Simulation summary

When Bi4Se3S5 [Cm] is calculated with rMS-RPBEl (remark: doubtful: it includes the strain energy of another functional's geometry), the energy of mixing from BiSe2 and BiS2 in the C2/m structure is 7.136 meV/atom.